Calculations on LiHoMgWN4 (Pc) with DFT-r2SCAN yield a total (electronic + ionic) dielectric constant of 11.4.
Calculations on CaTi2O5 (Cmcm) with DFT-r2SCAN yield a total (electronic + ionic) dielectric constant of 38.4.
Calculations on vaterite lutetium borate (C2/c) with PBE0 yield a total (electronic + ionic) dielectric constant of 11.9.
Calculations on ErAG (erbium aluminum garnet) with PBE0 yield a total (electronic + ionic) dielectric constant of 11.3.
With DFT-r2SCAN, we obtain for Ba3SrSc2Ta2O12 (P21/m) a total (electronic + ionic) dielectric constant of 44.1.
Measurements on TiO2 (rutile, P42/mnm) find a static permittivity of 173 (single crystal, along the principal crystal axis). Calculations on TiO2 (Pbcn) with DFT-HSE06 yield a total (electronic + ionic) dielectric constant of 300.7.
With r2SCAN+rVV10, we obtain for ordered WSe1.25S0.75 (R3m) a total (electronic + ionic) dielectric constant of 11.5.
With r2SCAN+U, with HSE06's ε∞, we obtain for Na4SrFe3(PO4)4 (Pm) a total (electronic + ionic) dielectric constant of 14.2.
Calculations on IrTa3O9 (P6322) with r2SCANh yield a total (electronic + ionic) dielectric constant of 36.0.
With r2SCAN, with HSE06's ε∞, we obtain for Gd2ZrO5 (Cmcm) a total (electronic + ionic) dielectric constant of 12.9.
With r2SCAN, with HSE06's ε∞, we obtain for Gd3ScO6 (Cmc21) a total (electronic + ionic) dielectric constant of 16.9.
Calculations on HfGeO4 (hafnium germanate) (Cmcm) with r2SCANh yield a total (electronic + ionic) dielectric constant of 15.0.